Simulation summary

When In4AlGaP4As2 (space group C222) is calculated with PET-OMat-S (machine-learned potential), the volume is 25.4 Å³/atom.